Calculated properties

DFT-PBEsol run on CuGaBr4 (I-4) finished: lowest Γ-point phonon frequency excluding acoustic modes (imaginary reported as negative) = 40.06 1/cm, average ε_∞ = 4.122, long-wavelength index of refraction (isotropic average) = 2.030
SevenNet-0 (machine-learned potential) run on InSeO3F (P-1) finished: K_0 = 51 GPa